DFT results

compound & space group & observed & theory & Reuss bulk modulus at 300 K by r2SCAN [GPa] \\
\hline
rhombohedral Li$_4$ZnGa$_2$ & R$\bar{3}$m & - & r²SCAN, Reuss's bound at 300 K & 37.3 \\
hexagonal BaLa$_4$Si$_3$O$_{13}$ & P6$_3$ & - & r²SCAN, Reuss's bound at 300 K & 115.7 \\
hexagonal VMoMn$_2$Si$_2$ & P$\bar{6}$2m & - & r²SCAN, Reuss's bound at 300 K & 158.7 \\
thortveitite-type Y$_2$Si$_2$O$_7$ & - & Y2Si2O7 (γ, P21/c): bulk modulus = 112 GPa (ceramic) & r²SCAN, Reuss's bound at 300 K & 143.2 \\
9R-Si & R-3m & Si (Fd-3m): bulk modulus = 98 GPa (isothermal) & r²SCAN, Reuss's bound at 300 K & 94.9 \\
MgHfO3 & R3c & - & r²SCAN, Reuss's bound at 300 K & 166.2 \\
α-NbO$_2$ & - & bulk modulus = 234.55 GPa (tetragonal, 298 K, isothermal, Hill average from single-crystal constants, ultrasonic pulse) & r²SCAN, Reuss's bound at 300 K & 231.5 \\
orthorhombic KC$_4$ & Immm & - & r²SCAN+rVV10, Reuss's bound at 300 K & 16.1 \\
rhombohedral Zn$_3$BeSi$_2$O$_8$ & R3 & - & r²SCAN, Reuss's bound at 300 K & 142.6 \\
orthorhombic YCoC$_2$ & Amm2 & - & r²SCAN, Reuss's bound at 300 K & 162.0 \\
cubic Cu$_4$ZnSn & F$\bar{4}$3m & - & r²SCAN, Reuss's bound at 300 K & 112.9 \\
CaGeO$_3$ garnet & - & bulk modulus = 124 GPa (garnet) & r²SCAN, Reuss's bound at 300 K & 122.9 \\